gaseous Co(OAc)3, name: tris(acetato)cobalt / ωB97X-D3(BJ) / Co Hirshfeld charge: 0.34 e / Hirshfeld charge on each acetato ligand: -0.11 e
gaseous CoCp(C4H6), name: (butadiene)(cyclopentadienyl)cobalt / ωB97X-D3(BJ) / Co Hirshfeld charge: 0.10 e / Hirshfeld charge on the Cp ligand: 0.00 e / Hirshfeld charge on the butadiene ligand: -0.09 e